First-principles data

Q: What does revPBE give for the B₅LaP (1 1 0) surface [P4mm] (thickness t = 11.9 Å) (remark: doubtful: the cells may differ in a second way, such as a distortion that only some of them made, so their differences needn't come from the stated change)?
A: The work function φ is 3.74 eV.

Q: What does PW91 give for the PSnSr (1 0 0) surface [P4/nmm] (thickness t = 10.8 Å)?
A: The work function φ is 3.25 eV.

Q: What does PBEsol give for the (110) surface of Ni2CuZn [Fm-3m] (8.0 Å film)?
A: The work function φ is 4.89 eV.

Task: estimate the PBE+D3(BJ) result for a sheet of NbWS3Se [C2/m] (1 layer) (remark: doubtful).
Answer: work function φ 5.61 eV

Q: What does r2SCAN give for the α-BW (1 1 0) surface (thickness t = 4.4 Å)?
A: The work function φ is 4.63 eV.

Q: What does PBE give for the CdMgO₂ (10-10) surface [R-3m] (thickness t = 4.5 Å)?
A: The work function φ is 4.67 eV.

Q: What does rev-vdW-DF2 give for the N₃Ti₂Zr (0 1 0) surface [Immm] (thickness t = 8.8 Å)?
A: The work function φ is 2.95 eV.

Q: What does PBE+rVV10L give for the (010) surface of WMoGeSi3 [Amm2] (9.1 Å film)?
A: The work function φ is 4.38 eV.

Q: What does LDA give for the (100) surface of HfZrAs4 [Pmn21] (7.3 Å film)?
A: The work function φ is 4.73 eV.

Task: estimate the PBEsol result for the BCTi₂ (1 0 0) surface [P2₁/m] (thickness t = 13.1 Å).
Answer: work function φ 3.21 eV

Q: What does optB88-vdW give for a niobium atom occupying a hafnium lattice site in a sheet of GeHf₂O₆Sn (site fraction 1/6) (remark: doubtful)?
A: The work function φ is 3.51 eV.

Task: estimate the r2SCAN result for the Si₂Ta (0 0 1) surface [I4/mmm] (thickness t = 16.3 Å).
Answer: work function φ 4.17 eV
Experimentally, Si2Ta (P6222) has a work function of 4.71 eV (298 K).

Task: estimate the PBE result for the (110) surface of RuNiGaAl [P4mm] (4.2 Å film).
Answer: work function φ 4.73 eV

Task: estimate the PBEsol result for a (001)-cut slab of Ni₂Pt (slab thickness ca. 12 Å, Miller indices {110} in the underlying cubic lattice, Cu substitution at the outermost Ni positions).
Answer: work function φ 4.58 eV

Task: estimate the r2SCAN result for the (001) surface of rock-salt HfN [Fm-3m] (6.8 Å film).
Answer: work function φ 2.25 eV
Experimentally, HfN (Fm-3m) has a work function of 3.7 eV.

Q: What does PBE give for a (100)-cut slab of Ag₃Sn (t ≈ 7 Å, outermost Ag atoms replaced with Pd)?
A: The work function φ is 4.43 eV.

Q: What does PBE+rVV10L give for the face-centered cubic Tc (0 0 1) surface (thickness t = 15.5 Å)?
A: The work function φ is 4.64 eV.
Experiment gives Tc (P63/mmc) a work function of 4.88 eV (polycrystal).

Q: What does vdW-DF2 give for the ReSi₄Ta (1 0 0) surface [C2/m] (thickness t = 7.9 Å)?
A: The work function φ is 4.98 eV.

Q: What does PBEsol give for the B1 BiY (1 1 0) surface (thickness t = 13.2 Å)?
A: The work function φ is 3.88 eV.

Q: What does r²SCAN+rVV10 give for a nanosheet of CdI2-type Br₂Fe (number of layers: 1)?
A: The work function φ is 5.23 eV.

Task: estimate the PBE+D3(BJ) result for a nanosheet of AsAuBiCl [R3m] (3 ML) (remark: doubtful).
Answer: work function φ 4.95 eV

Q: What does PBE give for the NiPtSi₂ (1 0 0) surface [Pmn2₁] (thickness t = 7.0 Å)?
A: The work function φ is 4.90 eV.

Q: What does PBE give for the Bi₃Sb (0 1 0) surface [Cm] (thickness t = 4.5 Å)?
A: The work function φ is 4.26 eV.

Task: estimate the PBEsol result for a nanosheet of HfSe₄V [C2/m] (2 ML).
Answer: work function φ 5.51 eV

Q: What does r2SCAN give for a nanosheet of MoSSe [P6₃mc] (4 ML) (remark: doubtful)?
A: The work function φ is 3.67 eV.

Task: estimate the PBEsol result for the rocksalt SbSc (0 0 1) surface [Fm-3m] (thickness t = 11.8 Å).
Answer: work function φ 4.23 eV

Q: What does rSCAN give for the (110) surface of TaAs2 [C2/m] (9.5 Å film)?
A: The work function φ is 5.25 eV.

Q: What does LDA give for the B11 AgTi (1 0 0) surface [P4/nmm] (thickness t = 8.6 Å)?
A: The work function φ is 3.99 eV.

Q: What does PBEsol give for the CMo (10-10) surface [P6₃/mmc] (thickness t = 7.5 Å)?
A: The work function φ is 4.66 eV.
Experiment gives CMo (phase not stated) a work function of 3.8 eV.

Q: What does LDA give for a nanosheet of HfPtSe₆Ta [Cm] (2 ML) (remark: doubtful)?
A: The work function φ is 4.91 eV.

Q: What does LDA give for the face-centered tetragonal In (1 0 0) surface (thickness t = 15.4 Å)?
A: The work function φ is 4.08 eV.
Measurements on In (tetragonal, I4/mmm) find a work function of 4.12 eV.

Q: What does WC give for the (11-20) surface of YAl2Si2 [P-3m1] (10.4 Å film)?
A: The work function φ is 4.02 eV.